Computed values

DFT-r2SCAN run on AlBNa2O4 (space group No. 82) finished: average volume per atom = 10.3 Å³/atom